Q: What does PET-MAD (a learned potential, unrelaxed) give for In for Si in plane 3 (site 4, with 1 Ti and 4 Si as neighbours) at a contact of amorphous Ti0.50Si0.50 on Si, sample 5?
A: The energy of segregation from the bulk is -0.749 eV.

Q: What does PET-MAD (a learned potential) give for B hopping along Si²⁺-N(for O)-Si⁴⁺ at a Si(001)/SiO2 interface, model A (across 22: Si-O-Si 148°) at +5.0% strain?
A: The energy difference for the hop (final minus initial) is 0.097 eV and the migration energy is 1.61 eV.

Task: estimate the r²SCAN (VASP, on a learned potential's structure) result for O hopping along Si³⁺-Si³⁺-O at a Si(001)/SiO2 interface, model B (entry 2: Si-Si 2.26 Å, Si-O-Si 125°) with charge +2.
Answer: energy difference for the hop (final minus initial) 6.26 eV and migration energy 6.74 eV

Task: estimate the PET-MAD (a learned potential, unrelaxed) result for Se substituting for Si in atomic plane 1 of the interface between amorphous Ti0.50(Si,Ge)0.50 and Si0.5Ge0.5 (site 1, coordinated by 2 Ge and 2 Si, sample 11).
Answer: energy of segregation from the bulk -0.854 eV

Task: estimate the PET-MAD (a learned potential) result for an O adlayer on a monolayer Al film atop Li on Mg(0001) under an imposed strain of -1.5%.
Answer: adsorption energy of oxygen at a coverage of 1/4 ML -5.45 eV, differential O adsorption energy from 1/4 to 1/2 ML -5.69 eV, ΔE_ads(O, 1/2 → 1 ML) -6.38 eV and ν_⊥(O) at 1/4 ML 234 1/cm

Task: estimate the HSE06 (VASP, unrelaxed) result for In substituting for Si in atomic layer 1 of the interface between amorphous Co0.50Si0.50 and Si (site 2, coordinated by 3 Co and 4 Si, sample 1).
Answer: energy of segregation from the bulk -0.523 eV and shift in the Schottky barrier for electrons 0.0679 eV

Task: estimate the PET-MAD (a learned potential) result for a Σ5(210) grain boundary in Cu with its roomy atom taken out and its tight atom taken out, in a 2-fold cell.
Answer: E_seg per defect -1.19 eV and grain boundary expansion 0.337 Å

Q: What does PET-MAD (a learned potential, unrelaxed) give for the P impurity occupying Si site 2 in the amorphous Ti0.50Si0.50 contact film on Si (sample 23, neighbouring atoms: 5 Ti and 2 Si)?
A: The energy of segregation from the bulk is -0.783 eV.

Task: estimate the PET-MAD (a learned potential, grain ang: 16, relaxed ang: 12) result for a Σ19(331) grain boundary in Cu with C in hole 1 and S for its tight atom, in a 2-fold cell.
Answer: E_seg per defect -0.455 eV and grain boundary expansion 0.895 Å

Task: estimate the a tunnelling model on r²SCAN (VASP, relaxed) result for P substituting for Si in atomic layer 1 of the interface between amorphous Co0.50Si0.50 and Si (site 3, coordinated by 4 Co and 2 Si, sample 2).
Answer: log10 of the specific contact resistivity in Ω·cm² -8.95

Q: What does PET-MAD (a learned potential) give for a Σ13(320) grain boundary in Cu with S in hole 1 and S for its tight atom?
A: The E_seg per defect is -0.642 eV and the grain boundary expansion is 1.63 Å.

Task: estimate the PET-MAD (a learned potential) result for the F-doped Ru (10-11) GB (substitutional, tight site).
Answer: E_seg per defect -1.78 eV and grain boundary expansion 0.801 Å